Simulation summary

Calculations on an O vacancy close to the interface between Al2O3 and 4H-SiC(0001) (0.5 Å into the amorphous Al2O3 from interface 2, the C face, (000-1), of 4H-SiC against Al2O3, total charge +1, reaction: H in the O vacancy → the vacancy + H on a nearby anion) with r²SCAN + transition-state theory with a kT/h prefactor (remark: one path at one site in one model; the reactants have a lower arrangement; not checked against measurements) yield a log10 of the zero-point-corrected forward rate per second (at 125 °C) of -15.2 and a log10 of the zero-point-corrected forward rate per second (at 400 °C) of -3.5.
With DFT-r2SCAN, we obtain for a Ga atom (neighbours O at 1.84, 1.90, 1.93 and 1.98 Å; H at 1.89 Å; nearest metal Zn at 2.89 Å; 1.89 Å from the defect) at an O vacancy holding one H (charge 0; as H on metal; the missing O was bonded to 2 In and 1 Ga; nearest metals Ga at 1.6 Å, In at 1.7 Å, Ga at 3.3 Å, In at 3.4 Å and Zn at 3.5 Å) in amorphous indium gallium zinc oxide with an atomic ratio of In:Ga:Zn = 2:1:2 (remark: a learned potential made the glass; it may ionize in a larger cell; this form is never the stable one in HSE06) a net s spin on the atom (in its PAW sphere) of 0.002 electrons, a net p spin on the atom (in its PAW sphere) of 0.006 electrons and a net d spin on the atom (in its PAW sphere) of 0.004 electrons.
With DD-PBE0 on HSE06 geometries, we obtain for a defect pair of the hydrogen interstitial and a tungsten-on-hafnium substitution in ordered Hf0.5Zr0.5O2 [Pc, no. 7] (polar orthorhombic phase, Hf and Zr in alternate (001) planes, charge 0, spin 1/2, about C1 symmetry, nucleus: W with 1 H at 1.65 Å and 7 O at 2.05 to 2.22 Å, part of the defect and with the most spin) (remark: transition-metal guests' couplings missed their lab check; much of the isotropic part may be the PAW potential's error; the PAW potential made test molecules' isotropic parts too large; the orbital term is left out, and may be large; the isotropic part lacks core polarization) an isotropic ¹⁸³W hyperfine coupling a of -231 MHz.
Calculations on a Si vacancy containing 3 H atoms close to the interface between HfO2 and the underlying Si(001) (3.1 Å below the upper HfO2/Si(001) interface (interface 1), in the Si) with DFT-HSE06 (remark: one site in one model; includes a wider rearrangement of the stack; not checked against measurements) yield a binding energy (positive if bound) relative to 3 free H atoms (charge 0 before and after) of 8.45 eV.
With HISS, we obtain for an O vacancy near the interface of amorphous Al2O3 on ZnO(11-20) (5.6 Å into the ZnO from interface 2, at a site bonded to 4 Zn) (remark: one site in one model; a metastable level in HSE06; the same calculation in HSE06 missed its lab check) a transition level above valence band of ZnO (+2/+1) of 2.50 eV and a transition level above valence band of ZnO (+1/0) of 1.99 eV.
With RPBE//rev-vdW-DF2, we obtain for the reaction Ta((CH3)3CN)(N(CH3)2)3(NH3)* → Ta((CH3)3CN)(HN(CH3)2)(N(CH3)2)2(NH2)* on N-terminated ε-TaN(10-11) (remark: this method puts whole depositions too far uphill; a pose with a barely broken bond is lower) a reaction energy (each species adsorbed separately) of -0.56 eV.
With RPBE//rev-vdW-DF2, we obtain for the reaction N2H4* → 2 NH2* on Ru(0001) precovered with 3.1 Me-amd per nm² (1.59 nm² cell, Me-amd: N,N'-dimethylacetamidinate) (remark: not checked against measurements) a reaction energy (each species adsorbed separately) of -2.08 eV.
Calculations on the Σ41 (540)[001] symmetric tilt grain boundary in fcc Au with LAK + Landauer transport (remark: the same calculation in r2SCAN missed its lab check; may depend on the cell's size) yield a specific resistance of 0.0954 fΩ m², a mean electron reflection probability of 7.93 % and a Landauer conductance per area of 0.8310 ×10¹⁵ S/m².
With PBEsol on HSE06 geometries, we obtain for a defect pair of a niobium-on-hafnium substitution and a nitrogen-on-oxygen substitution in monoclinic hafnium(IV) oxide [P2_1/c, no. 14] (-1 charge state, spin-1/2, at the O site with 4 Hf neighbors at an average distance of 2.20 Å, near-C1 symmetry) a net spin on all the Hf atoms of 0.11 electrons, a net spin on all the N atoms of 0.02 electrons, a net spin on all the Nb atoms of 0.65 electrons and a net spin on all the O atoms of 0.22 electrons.
With BEEF-vdW on rev-vdW-DF2 geometries, we obtain for an ordered monolayer of the carboxylic acid C19H38O2 (R-COOH → RCOO* + ½ H2, R = octadecyl) on clean aluminum (111) surface (grafting density 3.63 molecules/nm², 1 per simulation cell) (remark: not checked against measurements; a thicker slab binds a little more weakly) a reaction energy per molecule (from the uncoated surface and the gas, negative if favourable) of -2.90 eV.
Calculations on the band of the antisymmetric Mo-Cl stretch of Cl bonded to Mo (one mode per cell) at the reacting site after the step MoO2Cl2 → MoOCl2* + O* on pristine Pt(111) (simulation cell of 1.1 nm²) with DFT-PBEsol (remark: the product may have lower forms) yield a mean length of the stretching bonds of 2.264 Å.
With DD-PBE0 on HSE06 geometries, we obtain for a defect pair of a gallium-on-silicon substitution and a gallium-on-silicon substitution in zinc blende Si0.5Ge0.5 [F-43m, no. 216] (an ordered alloy, charge -1, spin 1/2, about C2v symmetry, nucleus: Ge with 2 Si at 2.37 Å and 2 Ga at 2.44 Å, with the most spin) (remark: the cell is far too small for this state) a net spin on the atom (in its Voronoi cell) of 0.086 electrons.
With rev-vdW-DF2, we obtain for the reaction SiH3Cl* → SiH3* + Cl* on Co/Si-terminated CoSi(100) precovered with 1.9 (EtCp) per nm² (A = 1.56 nm²) (remark: this method missed its lab check on clean surfaces' barriers; it may split as it lands) an activation barrier from the adsorbed reactant of 0.36 eV.
With harmonic transition-state theory on RPBE//rev-vdW-DF2, we obtain for the reaction Ni(CH2CHCH2)2* → Ni(CH2CHCH2)* + CH2CHCH2* on Ni-terminated δ-Ni2Si(100) (axes b < a < c) precovered with 4.8 I per nm² (1.05 nm² cell) (remark: the layer rearranges into a higher form than its reference, and a lower one may exist; may be too fast, as any rise to the separated fragments isn't counted) a log10 of the reaction probability per collision from the gas (300 °C, if the layer doesn't block it) of -24.5.
With rev-vdW-DF2, we obtain for the SnSSe-on-GaSe bilayer, AbbA BaC stacked, with the SnSSe layer ordered S-Sn-Se upward (stacking notation starts at the bottom, capitals mark anions, common in-plane lattice imposed on the layers) (remark: not checked against measurements) a valence band maximum relative to the vacuum above of -5.739 eV and a conduction band minimum relative to the vacuum above of -5.378 eV.
Calculations on a Ga atom (bonded to 4 O; 2.92 Å from the defect) at interstitial H (charge -1; as H on metal; nearest metals Zn at 1.7 Å, In at 1.9 Å, Zn at 2.5 Å, Ga at 2.9 Å and In at 3.2 Å) in amorphous indium gallium zinc oxide with an atomic ratio of In:Ga:Zn = 5:1:3 with DFT-r2SCAN (remark: not checked against measurements; a learned potential made the glass; usually not the lowest form at this charge; without the cell's charged background, about 0.2 eV higher per unit of positive charge; with the core hole its sign may differ) yield an initial-state Ga 1s binding-energy shift (relative to its element's mean in the defect-free film) of 0.37 eV and an initial-state Ga 1s binding-energy shift (relative to the same atom without the defect) of -0.11 eV.
Calculations on an In atom (bonded to 5 O; 3.93 Å from the defect) at interstitial H (charge +1; as a hydroxyl; nearest metals Zn at 2.4 Å, In at 2.7 Å, In at 2.8 Å, In at 3.0 Å and In at 3.5 Å) in a-InZnO (In:Zn = 5:1) with HSE06 on r²SCAN geometries (remark: such values missed their lab check, which had only other elements; a learned potential made the glass) yield a quadrupole coupling C_Q of ¹¹⁵In of 263 MHz.
Calculations on Zn replacing Hf near the interface of an amorphous HfO2 layer on amorphous In3GaZn2O8 (d = 0.1 Å from interface 1 into a-In3GaZn2O8, local coordination 6 × O) with DFT-HSE06 (remark: one site in one model; a metastable level; the glass itself may hold the carrier; involves a charge at which the stack's own anions bond to each other; this method missed its lab check; includes rebonding) yield a mass-weighted displacement ΔQ between the charge states (0/-1) of 13.2 amu^½ Å.
With DFT-HSE06, we obtain for interstitial O near the interface of SiO2 on the polar faces of Al0.25Ga0.75N (0.4 Å into the amorphous SiO2 from interface 2, the N face, (000-1), of Al0.25Ga0.75N against SiO2, bonded to 1 N + 1 Si at charge +1, bonded to 1 Al + 1 Ga + 1 Si at charge -2, Fermi level at the VBM of Al0.25Ga0.75N, against O2 molecules) (remark: one site in one model; includes a wider rearrangement of the stack; not checked against measurements) a formation energy (charge +1) of -0.83 eV.
Calculations on a defect pair of the fluorine interstitial and a strontium-on-zirconium substitution in baddeleyite (zirconium(IV) oxide) (q = -3) with DFT-r2SCAN (remark: such values missed their lab check) yield an initial-state O 1s binding-energy shift from the perfect crystal (one atom 3.2 Å from the defect's centre) of -0.85 eV, an initial-state O 1s binding-energy shift from the perfect crystal (one atom 3.4 Å from the defect's centre, the lower in value of 2 sorts there) of -0.74 eV, an initial-state O 1s binding-energy shift from the perfect crystal (one atom 3.4 Å from the defect's centre, the higher in value of 2 sorts there) of -0.50 eV, an initial-state O 1s binding-energy shift from the perfect crystal (one atom 3.6 Å from the defect's centre) of -0.66 eV and an initial-state O 1s binding-energy shift from the perfect crystal (one atom 3.7 Å from the defect's centre) of -0.89 eV.
Calculations on an O atom (bonded to 2 In and 1 Zn; 3.19 Å from the defect) at an O vacancy (charge +2; the missing O was bonded to 2 In and 1 Zn; nearest metals Zn at 2.2 Å, In at 2.3 Å, In at 2.9 Å, Ga at 3.0 Å and In at 3.6 Å) in amorphous indium gallium zinc oxide with an atomic ratio of In:Ga:Zn = 10:1:1 with HSE06 on r²SCAN geometries (remark: such values missed their lab check; a learned potential made the glass) yield a quadrupole coupling C_Q of ¹⁷O of 5.87 MHz.
With r²SCAN+rVV10, we obtain for perovskite BaTiO3 with 1 Y for Ti and 1 F for O in 8 formula units (lowest arrangement found, stress-free, space group P1) (remark: not checked against measurements) a largest displacement of Ba from its ideal site of 0.18 Å.
Calculations on Mg on Zn's site next to Sn on Zn's site in wurtzite ZnO [P63mc] (charge +1, spin 1/2, about Cs symmetry, nucleus: Sn with 4 O at 2.02 to 2.03 Å, part of the defect and with the most spin) with DD-PBE0 on HSE06 geometries (remark: probably depends on the cell's size) yield a net spin on the atom (in its Voronoi cell) of 0.183 electrons.
Calculations on an O atom (in O2Ru; bonded to Ru, and to Si of the surface) of reacted RuO4 (split into ClO2Ru (with Cl from the slab, on Si) and 2 × O (on Si)) on Cl–Si(111) (one Si–Cl bond per top-layer atom) (θ = 0.87 nm⁻²) with r²SCAN ΔSCF on r²SCAN+rVV10 geometries (remark: not checked against measurements; other products may be lower) yield an initial-state part of the O 1s shift (relative to O bonded to Ru in gaseous RuO4) of -1.36 eV.